formula	symmetry	method	result
VCr2O7	P-1	r²SCAN+U	Li intercalation capacity 98 mAh/g; mean potential for lithium intercalation 3.21 V
yavapaiite-type BaMoP2O8	-	derived from the filling of voids (a learned potential's choice of filling)	Li intercalation capacity 62 mAh/g